{"compound": "LiInO2", "space_group": "I41/amd", "system": "Ti substituting for In, 25% Ti", "method": "DFT (PBEsol)", "lattice parameter a [angstrom]": 4.261, "unit-cell parameter c [angstrom]": 9.378, "average nearest-neighbor distance at the 6-coordinate dopant site [angstrom]": 2.032, "lattice volume change on a per-atom basis [%]": -2.347}
{"compound": "antiperovskite Ca3NBi", "space_group": "Pm-3m", "system": "Sn substituting for Bi, 14.3% Sn", "method": "DFT (PBEsol)", "lattice parameter a [angstrom]": 4.850, "average nearest-neighbor distance at the 12-coordinate dopant site [angstrom]": 3.400, "lattice volume change on a per-atom basis [%]": -0.183}
{"compound": "Sn2AsPCl2", "space_group": "Pm, monoclinic", "method": "r2SCAN+D3(BJ)", "lattice parameter a [angstrom]": 6.388, "lattice constant b [angstrom]": 4.002, "unit-cell parameter c [angstrom]": 6.924, "density ρ [g/cc]": 3.886, "average nearest-neighbor distance ⟨d_NN⟩ [angstrom]": 2.421, "conventional unit cell angle β [°]": 90.06}
{"compound": "Si6GeSn5", "space_group": "P3m1", "system": "Mg substituting for Sn (site 5 of 5), 1 in 15", "method": "DFT (PBE)", "lattice parameter a [angstrom]": 4.190, "unit-cell parameter c [angstrom]": 21.11, "average nearest-neighbor distance at the 4-coordinate dopant site [angstrom]": 2.640, "lattice volume change on a per-atom basis [%]": -0.123}